DFT results

vacancy-ordered double perovskite Cs2SnI6, -2% uniaxial strain along [111]
functional: GLLB-SC
calculated band gap E_g: 0.94 eV

ordered Sc0.5In0.5N (space group C2)
functional: DFT-PBE
bulk modulus: 177 GPa

Ga6SbBi5 (space group Cm), -3% uniaxial strain along [010]
functional: DFT-PBEsol
V/N: 30.7 Å3/atom

ordered In0.6Ga0.4P (space group R3m), -3% biaxial strain in the (0001) plane
functional: SevenNet-0 (machine-learned potential)
strain energy E_s: 15.25 meV/atom
⟨σ_∥⟩ (tension positive): -3.456 GPa

Ag2TaNbO6 (space group R3)
functional: DFT-PBEsol
V/N: 12.0 Å3/atom

In4PAsSb2 (space group R3m), +3% shear strain between [1-100] and [0001]
functional: PET-OMat-S (machine-learned potential)
strain energy E_s: 1.726 meV/atom
σ_shear: 0.572 GPa

Cu3Au-type Pt3Sn, at 5 GPa
functional: DFT (r2SCAN)
frequency of the lowest Γ-point optical mode (negative values denote imaginary frequencies): 94.13 cm-1

TiSi2O6 (space group C2)
functional: rigid-ion Morse (force field)
V/N: 14.4 Å3/atom